Computed values

- Cu₇Pt₄Rh (space group No. 164): DFT-r2SCAN DOS at the Fermi level (SOC included) 0.48 per eV per atom, cohesive energy with SOC 4.52 eV per atom
- Fe2IrGa (space group F-43m): DFT-r2SCAN DOS at the Fermi level (SOC included) 0.61 per eV per atom
- ordered YSb₀.₇₅As₀.₂₅ (space group No. 65): r2SCAN+rVV10 DOS at the Fermi level (SOC included) 0.11 per eV per atom
- Nb₂V₂W (space group No. 63): DFT-r2SCAN DOS at the Fermi level (SOC included) 1.00 per eV per atom, cohesive energy with SOC 5.90 eV per atom
- Ba2Pt3AgGe4 (space group P-4m2): DFT-r2SCAN DOS at the Fermi level (SOC included) 0.50 per eV per atom
- Co₂IrPd (space group No. 123): DFT-r2SCAN DOS at the Fermi level (SOC included) 0.76 per eV per atom
- Mn₅Sn₇ (space group No. 107): DFT-r2SCAN DOS at the Fermi level (SOC included) 0.50 per eV per atom
- Ag₂Cl₉Rb₃Sn (space group No. 164): r2SCAN+rVV10 DOS at the Fermi level (SOC included) 0.06 per eV per atom
- Ca₅PuTe₆ (space group No. 12): r2SCAN+rVV10 DOS at the Fermi level (SOC included) 0.45 per eV per atom
- Mn₃PaSe₆ (space group No. 146): DFT-r2SCAN DOS at the Fermi level (SOC included) 0.37 per eV per atom
- HfPtGa (space group P-62c): DFT-r2SCAN DOS at the Fermi level (SOC included) 0.26 per eV per atom
- Ca₈Pt₂Rh₃ (space group No. 65): DFT-r2SCAN DOS at the Fermi level (SOC included) 0.61 per eV per atom, cohesive energy with SOC 3.77 eV per atom